NaMg2AlTe4 [No. 121], under 1.5 GPa pressure / MVS / calculated energy band gap 3.13 eV